LDA run on SnSiO4 (C2) finished: volume = 16.5 A^3/atom